DFT results

formula  space group  system  theory  result
ordered Mg0.25Hg0.25Cd0.5S  No. 121  -  r2SCAN+rVV10  net magnetization 0.00 μB/atom
CuAl2-type Ta2Ni  I4/mcm  -  r²SCAN  ratio of the second-largest to the largest principal plasma energy 0.86; integrated solar absorptance A_sol of an optically flat surface 39 %; luminous transmittance in daylight (200 nm film) 0.00 %; −ε′/ε″ (555 nm) 0.16; power reflection coefficient at 555 nm 58 %; reflectivity difference ΔR between polarisations at λ = 555 nm 5 points
PrNi2Bi2 intermetallic  No. 129  (103) surface, nonmagnetic calculation  r2SCAN+rVV10  surface formation energy 0.97 J/m^2
Nb2Te2S  No. 11  -  r²SCAN  ΔE_f -0.78 eV atom⁻¹